DFT results

Within r2SCAN+U, Cs4FeSbO6 [Amm2, orthorhombic] is found to have a bulk modulus K of 47 GPa. Within phonons at Γ and the response to a field (r2SCAN+rVV10), Cu2SiTe3 [Cmc2_1, orthorhombic] (temperature: 600, bands: hse06, carriers: holes, doping: 19) is found to have a low-frequency dielectric constant used as input to AMSET of 13.6 and an effective POP energy of 30 meV. Within r2SCAN+rVV10, Li2Ge2S5 [Imm2, orthorhombic] is found to have a formation energy of -0.80 eV per atom. Within r2SCAN, SrCuAl3 [I4mm, tetragonal] is found to have an atomic volume of 20.2 Å3/atom.